Calculated properties

With a calculation of effective masses (r2SCAN on HSE06's structure, without spin-orbit coupling), we obtain for Cu3NbSe2S2 [Cmm2] a lowest hole effective mass in any crystal direction of 0.91 mₑ, a maximum eigenvalue of the hole effective-mass tensor of 0.98 mₑ, a VB1–VB2 splitting at the VBM of 0.02 eV, a minimum CB to CB+1 separation ΔE$_{min}$ around the CBM of 0.51 eV, a closest approach in energy of the top valence band to the next lower band around the VBM of 0.00 eV and an energy separation between the CBM and the opposite-spin conduction band edge of 0.00 eV. Calculations on LiRuGa2 [Fm-3m] with r²SCAN yield an E$_{form}$ of -0.35 eV atom⁻¹. Calculations on La$_2$UO$_6$ [Immm] with r²SCAN yield a crystal density of 7.99 g/cm^3 and an atomisation energy per atom of 7.05 eV atom⁻¹. Calculations on KTaSiO5 [Pba2] with r²SCAN yield an E$_{form}$ of -2.97 eV atom⁻¹. With r²SCAN, we obtain for dolomite-type MgCd(CO$_3$)$_2$ (remark: or more) a maximum eigenvalue of the hole effective-mass tensor of 50 mₑ. Calculations on rock-salt SnP [Fm-3m] with PBEsol, harmonic yield a lowest Γ-point optical phonon frequency (PBEsol, negative if imaginary) of 140 cm^-1, a highest Γ-point phonon frequency without LO-TO splitting (PBEsol) of 140 cm^-1, a lowest phonon frequency at cell-doubling q-points (PBEsol, negative if imaginary) of 61 cm^-1, a GGA-PBEsol frequency of the leading phonon instability (negative, 0 if absent) of 0 cm^-1, an upper edge of the PBEsol phonon spectrum of 257 cm^-1 and a ⟨ω$_{ph}$⟩ from PBEsol of 155 cm^-1. Calculations on ThGeO4 [Ama2] (no spin) with r²SCAN yield an E$_{form}$ of -2.94 eV atom⁻¹. With r²SCAN, we obtain for CuSiPS [Pmn21] a crystal density of 3.63 g/cm^3, an energy above the convex hull of competing phases of -23 meV/atom and an atomisation energy per atom of 4.16 eV atom⁻¹.